Q: What does ωB97X-D3(BJ) give for gaseous SiMe3(SH)⁺ (doublet, cation of: trimethyl(sulfanyl)silane)?
A: The highest Hirshfeld spin population on one methyl ligand is 0.03 and the Hirshfeld spin population on the sulfanyl ligand is 0.91.

Q: What does DFT (r2SCAN) give for a substitutional phosphorus impurity at the oxygen site in corundum (Al2O3) (μ_tot(q = +1) = 0 μB, μ_tot(q = 0) = 1 μB) (remark: a lower electronic state was found; other motions may carry the capture; such barriers missed their lab check, and real ones can be far lower)?
A: The Marcus capture barrier (hole capture at charge 0) is 0.01 eV.

Task: estimate the rev-vdW-DF2 result for the elementary step HCOO* + * → CO2* + H* on Co(0001).
Answer: C-H distance in the transition state (breaking bond) 1.52 Å, magnitude of the transition state's imaginary frequency (rigid slab) 663 cm-1, net Bader charge on the adsorbate in the transition state -0.93 e and zero-point correction to the forward barrier -0.18 eV

Task: estimate the DFT (r2SCAN) result for an O atom (bonded to 1 In, 1 Ga and 1 Zn; 3.45 Å from the defect) at an O vacancy (charge 0; the missing O was bonded to 2 In, 1 Ga and 1 Zn; nearest metals In at 1.8 Å, In at 1.9 Å, Ga at 2.2 Å, Zn at 2.5 Å and Ga at 3.6 Å) in amorphous 1:3:2 indium-gallium-zinc oxide (remark: such values missed their lab check; a learned potential made the glass).
Answer: quadrupole coupling C_Q of ¹⁷O 4.85 MHz and field-gradient asymmetry η 0.68

Q: What does B3LYP-D4/C-PCM give for the 2nd Si-N scission intermediate (Si nitride model cluster: Si(NHSiH3)(NH2)2-NHSiH3, etchant: H3PO4, solvent: water) (3 further explicit waters, etchant at 1 mol/L, associative path; at this point: adduct)?
A: The Si-N distance (bond to the leaving group) is 1.997 Å, the Si-O distance (new bond) is 1.664 Å and the angle between the new bond and the bond to the leaving group is 86 degrees.

Q: What does DFT (r2SCAN) give for an O atom (bonded to 1 Ga and 3 Zn; 3.59 Å from the defect) at interstitial H (charge -1; as a hydroxyl; nearest metals Zn at 2.5 Å, Ga at 2.8 Å, In at 2.9 Å, Zn at 3.0 Å and Ga at 3.1 Å) in a-InGaZnO4 (cooling rate 270 K/ps) (remark: not checked against measurements; a learned potential made the glass; metals trap two of the electrons, and in HSE06 such forms are almost never as stable as charge +1; includes a lasting rearrangement of the glass; without the cell's charged background, about 0.2 eV higher per unit of positive charge; with the core hole its sign may differ)?
A: The initial-state O 1s binding-energy shift (relative to its element's mean in the defect-free film) is 0.30 eV and the initial-state O 1s binding-energy shift (relative to the same atom without the defect) is 0.11 eV.

Task: estimate the hybrid DFT (HSE06) result for silver at a substitutional site in Si (charge -1, spin 1, about C3v symmetry, nucleus: Si with 4 Si at 2.36 Å, 7.69 Å from the atom with the most spin, mean of 6 alike) (remark: the ground state is unsure; the isotropic part lacks core polarization).
Answer: isotropic ²⁹Si hyperfine coupling a -4.44 MHz and axial ²⁹Si hyperfine coupling b (A∥ = a + 2b) -0.94 MHz

Task: estimate the r2SCAN+rVV10 result for the etch step (*C)2SiF2 + HF(g) → (*C)SiF3 + *CH (HF breaking the Si-C back bond; once the site has reacted with 1 HF) on H-covered 4H-SiC(0001) with one adatom bound to each topmost Si (in-plane cell area of 0.98 nm²) (remark: on the hexagonally stacked one of this polytype's two terraces; other bonds change too).
Answer: zero-point correction to the reaction energy (from the separated reactants to the product) 0.15 eV

Task: estimate the ωB97M-V/SMD//B3LYP-D4 result for the oxidation of the Si-Si bond in the silicon cluster model Si(OH)3-SiH3 by HOCl in aqueous solution (oxidation in a single elementary step, 1 molar etchant, 3 more waters included explicitly) (remark: this method missed its lab check).
Answer: Gibbs energy barrier at 25 °C (largest rise from the reactants or any minimum reached first) 75.5 kJ/mol, log10 of the Eyring rate per bond in s⁻¹ (25 °C, 1 mol/L of etchant) -0.4 and log10 of the second-order Eyring rate constant per bond in L mol⁻¹ s⁻¹ (25 °C, dilute limit) -0.4

Task: estimate the PBE0-D3(BJ)//ωB97X-D3(BJ) result for dissociative electron capture by RhH(PF3)2 in the gas phase giving RhH(PF3) + PF3⁻ (remark: not checked against measurements).
Answer: thermochemical threshold energy at 0 K 1.80 eV

Task: estimate the DFT (LDA) result for an antiparallel bilayer of SnS2 sliding from AbC AcB to AbC BaC stacking (at +4% biaxial strain, sites lettered from the bottom, anions in capitals) (remark: not checked against measurements; the LDA lacks long-range dispersion).
Answer: interlayer binding energy 12.24 meV/Å²

Task: estimate the r2SCAN-D4//ωB97X-D3(BJ) result for an intermediate of the gas-phase ligand exchange Co(acac)2 + BH3 → CoH(acac) + BH2OC(CH3)(CHC(CH3)(O)) (quartet, with both the old and the new bonds; acac: acetylacetonate) (remark: not checked against measurements).
Answer: enthalpy at 298 K relative to the separated reactants -85.6 kJ/mol

Task: estimate the RPBE+D4 result for diffusion of the Si vacancy in bulk Pnma NiSi (remark: the same calculation in r2SCAN missed its lab check; its dispersion energy is unsure).
Answer: migration barrier 0.95 eV

Task: estimate the PBEsol on rescaled r2SCAN geometries result for vacancy-trapped oxygen in Ir (No. 225) (oxygen with 3 Ir in its first coordination shell) (remark: not checked against measurements).
Answer: binding energy of interstitial O to the vacancy (positive if they attract, without zero-point energy) 2.24 eV and binding energy of interstitial O to the vacancy (positive if they attract, with zero-point energy from r2SCAN) 2.27 eV

Q: What does PBEsol on HSE06 geometries give for a substitutional iron impurity at the indium site in bixbyite In2O3 (No. 206) (charge +1, spin 2, on the In site with 6 O at a mean 2.19 Å, about C2 symmetry, nucleus: In with 6 O at 2.12 to 2.39 Å, 3.85 Å from the atom with the most spin, mean of 2 alike) (remark: the isotropic part lacks core polarization)?
A: The isotropic ¹¹⁵In hyperfine coupling a is 3.42 MHz and the axial ¹¹⁵In hyperfine coupling b (A∥ = a + 2b) is 0.92 MHz.

Task: estimate the PBEsol on HSE06 geometries result for an oxygen vacancy in monoclinic HfO2 (charge -2, spin 1, on the O site with 4 Hf at a mean 2.20 Å, about C1 symmetry, nucleus: Hf with 6 O at 2.05 to 2.29 Å, 3.3 Å from the atom with the most spin) (remark: the ground state is unsure).
Answer: net spin on the atom (in its Voronoi cell) 0.271 electrons

Task: estimate the ωB97M-V//ωB97X-D3(BJ) result for dissociative ionization of gaseous IrOF into IrO + F⁺ + 2 e⁻ by electron impact (remark: not checked against measurements; a ground state's spin is unsure).
Answer: thermochemical threshold energy at 0 K 22.56 eV

Q: What does r2SCAN+rVV10 give for La-substituted wurtzite Al0.75Sc0.25N (16.7% cation-site substitution) ((0001) film, -2% epitaxial strain, one Al28Sc12La8N48 SQS supercell) (remark: not checked against measurements)?
A: The lattice constant a is 3.296 Å and the lattice constant c is 5.314 Å.

Task: estimate the r2SCAN+rVV10 result for the reaction SiH3* + H* → SiH2* + H2(g) (elimination from an adsorbed fragment; the group's H leaves with the other site's H) at neighbouring atoms of two dimers in one row (Ge-SiH3 and Ge-H) on otherwise H-covered Ge(001)-2×1 (2.56 nm² cell) (remark: not checked against measurements; may be too high, as the path was followed without spin; the path's product lies well above the lowest).
Answer: reverse barrier (from the adsorbed products) 0.42 eV

Q: What does RPBE//r2SCAN+rVV10 give for the etch step HBr(g) → Br (on 1 Zr) + H (on 1 O) (HBr splitting its H-Br bond, starting over Zr and O) on unmodified (-111) face of monoclinic-phase ZrO2 (cell area 1.33 nm²) (remark: not checked against measurements)?
A: The reaction energy (from the separated reactants to the product) is -1.24 eV.

Task: estimate the RPBE//rev-vdW-DF2 result for the fragmentation of surface-bound Mo(HF)NF into surface-bound MoNF and HF on the (001) face of beta-Mo2N terminated by molybdenum and nitrogen (remark: this method puts whole depositions too far uphill).
Answer: reaction energy (each species adsorbed separately) -0.39 eV

Q: What does r2SCAN + Boltzmann transport with a constant relaxation time give for Cu5Sn2Te7 (No. 5) (relaxed using the r2SCAN functional, b the shortest axis and a the longest) (remark: this method missed its lab check on Hall coefficients for a constant mean free path; without dispersion, so weakly bound layers or chains may lie too far apart)?
A: The ordinary weak-field Hall coefficient at 295 K (negative if electron-like) (averaged over directions) is 15.8 ×10⁻¹⁰ m³/C.

Q: What does DFT-PBEsol give for the band of the O-H stretch of hydrogen-bonded OH bonded to Si (one mode per cell) at the reacting site after the step O-H* + O-SiCl3* → (O)2SiCl2* + HCl (earlier: SiCl4 binds at O-H and loses Cl as HCl) on a-SiO2 with 4.1 surface OH sites per nm² (simulation cell of 1.5 nm²) (remark: not checked against measurements; one small patch, and a learned potential made the glass; the product may have lower forms; rough, from few k-points)?
A: The infrared intensity (per cell, summed over both in-plane directions) is 1200 km/mol.

Task: estimate the scalar-relativistic r2SCAN result for the isolated neutral Cr–Te diatomic system (lowest state found, a positive value means Te is the positive end of the dipole).
Answer: dipole moment (1.3 Å apart) 0.01 D, dipole moment (1.4 Å apart) -0.66 D, dipole moment (1.5 Å apart) -1.12 D, dipole moment (1.6 Å apart) -2.20 D, dipole moment (1.8 Å apart) -3.00 D and dipole moment (2 Å apart) -3.66 D

Q: What does DFT-PBEsol give for interstitial hydrogen in fluorite CaF2 (in the energetically most favorable arrangement on its migration route) (remark: not checked against measurements)?
A: The lowest principal value of the elastic dipole (positive if it expands the crystal) (charge +1, Fermi level at the valence band top) is 1.4 eV, the middle principal value of the elastic dipole (positive if it expands the crystal) (charge +1, Fermi level at the valence band top) is 2.2 eV and the highest principal value of the elastic dipole (positive if it expands the crystal) (charge +1, Fermi level at the valence band top) is 7.6 eV.

Q: What does r2SCAN+rVV10//rev-vdW-DF2 give for the CH3CH(CH3)NCHCNC(CH2)CH3 + O → CH3CH(CH3)NCHCNC(CH2)CH2 + OH reaction with all species adsorbed on Ni(111) (remark: not checked against measurements; its magnetic state may differ from rev-vdW-DF2's)?
A: The reaction energy (each species adsorbed separately) is -0.07 eV.

Task: estimate the B3LYP-D4/C-PCM result for the third transition state in the aqueous cleavage of the Si-O bond of Si((CH2)3NH2)(OH)2-OSiH3 (a cluster model of a low-k film or a silane's monolayer) by HF with H3O⁺ (3 further explicit waters, etchant at 1 mol/L, its parts already together, associative path; at this point: Si-O breaks).
Answer: Si-O distance (bond to the leaving group) 2.316 Å and magnitude of the imaginary frequency 133 cm-1

Q: What does harmonic transition-state theory on optB88-vdW//rev-vdW-DF2 give for the reaction Si3H8* + Cl* → SiH3SiH2SiH2* + HCl* on Si-terminated ZrSi2(021) (axes c < a < b) (remark: the same calculation in rev-vdW-DF2 missed its lab check on barriers; a pose with a barely broken bond is lower; a lower minimum lies just before the saddle; probably too high; only an estimate, as no saddle converged; further bonds break past the saddle)?
A: The log10 of the forward rate constant in s⁻¹ (200 °C, per site at unit coverages) is 3.3, the log10 of the forward rate constant in s⁻¹ (300 °C, per site at unit coverages) is 5.2 and the log10 of the forward rate constant in s⁻¹ (400 °C, per site at unit coverages) is 6.5.

Task: estimate the r2SCAN+rVV10 result for Ti(OiPr)4 adsorbed on β-Si3N4(0001) with 6.0 F and 6.0 NH per nm² (coverage 0.67 per nm², intact).
Answer: deformation energy of the surface 0.04 eV, deformation energy of the adsorbate 0.10 eV, interaction energy of the deformed adsorbate and surface -1.22 eV and nonlocal dispersion term of the adsorption energy -0.75 eV

Task: estimate the optB88-vdW//rev-vdW-DF2 result for a 1,3-cyclohexadiene molecule adsorbed on the (211) surface of rhodium (chd: 1,3-cyclohexadiene) (remark: the same calculation in rev-vdW-DF2 missed its lab check).
Answer: adsorption energy (negative if bound) -2.88 eV and formation energy (against CH4(g) and H2(g)) 3.62 eV

Q: What does RPBE//r2SCAN+rVV10 give for initially bare Cu(100), after adsorbing 7.9 Cl per nm² (1.01 nm² cell) (remark: r2SCAN+rVV10 missed its lab check on level shifts)?
A: The work function is 5.10 eV and the change in work function from the unmodified surface is 0.76 eV.

Task: estimate the PBE0-D3(BJ) result for the gas-phase reaction TaCl5(AsH3) → TaCl5 + AsH3 (remark: not checked against measurements).
Answer: bond dissociation enthalpy at 298 K 49.9 kJ/mol and reaction entropy at 298 K and 1 bar 153 J/(mol K)